DFT results

| crystal | space group | case | method | remark | result |
|---|---|---|---|---|---|
| α-Al2O3 | R-3c | Si on Al's site, net spin 1 μB at charge 0 and 0 μB at charge -1, in a metastable form at charge -1 | HISS | one charge is never the lowest (negative U); such values missed their lab check | energy released on relaxing charge state 0 from the equilibrium geometry of charge state -1 to its own 2.03 eV; Huang–Rhys factor S for relaxation in charge state 0 from the geometry of charge state -1 28; effective mode energy in charge state 0, one-dimensional 0/-1 configuration coordinate 67 meV; energy released on relaxing charge state -1 from the equilibrium geometry of charge state 0 to its own 1.92 eV; Huang–Rhys factor S for relaxation in charge state -1 from the geometry of charge state 0 27; effective mode energy in charge state -1, one-dimensional 0/-1 configuration coordinate 64 meV |
| wurtzite ZnO | P63mc | Sb on Zn's site, net spin 0 μB at charge +3 and 1 μB at charge +2, in a metastable form at charge +2 | DD-r2SCAN | one charge is never the lowest (negative U); from an extrapolated curve; such values missed their lab check | energy released on relaxing charge state +2 from the equilibrium geometry of charge state +3 to its own 0.76 eV; Huang–Rhys factor S for relaxation in charge state +2 from the geometry of charge state +3 17 |